Computed values

LDA gives orthorhombic Pt2HfLa (space group Amm2) an average volume per atom of 20.6 Å3/atom.
MEAM (force field) gives trigonal MnCo2Fe3 (space group P-3m1) ((10-10) biaxial strain, ε = +1%) an average volume per atom of 11.8 Å3/atom.